* calcium gallium oxide CaGaO in P4/nmm, #129: DFT (r2SCAN) Drude plasma energy (mean over directions) 6.230 eV, Drude plasma energy (in the basal plane) 7.600 eV, Drude plasma energy (along c) 0.952 eV, resistivity times mean free path, ρλ (mean over directions) 15.73 10⁻¹⁶ Ω m², resistivity times mean free path, ρλ (in the basal plane) 10.62 10⁻¹⁶ Ω m²
* B2 RhY in Pm-3m: DFT (r2SCAN) Drude plasma energy (mean over directions) 4.548 eV, resistivity times mean free path, ρλ (mean over directions) 14.77 10⁻¹⁶ Ω m²
* CsCl-type RuSi in Pm-3m, +0.75% uniaxial strain along [110]: DFT-PBEsol Drude plasma energy (mean over directions) 5.599 eV, resistivity times mean free path, ρλ (mean over directions) 17.64 10⁻¹⁶ Ω m², energy relative to the unstrained cell 0.422 meV/atom, uniaxial stress, positive in tension 1.559 GPa
* Li-Ag compound LiAg in P4/mmm, #123, superlattice, 3/3 stacking: DFT (r2SCAN) Drude plasma energy (mean over directions) 6.608 eV, Drude plasma energy (in the basal plane) 6.663 eV, Drude plasma energy (along c) 6.496 eV, resistivity times mean free path, ρλ (mean over directions) 11.46 10⁻¹⁶ Ω m², resistivity times mean free path, ρλ (in the basal plane) 11.15 10⁻¹⁶ Ω m², resistivity times mean free path, ρλ (along c) 12.13 10⁻¹⁶ Ω m²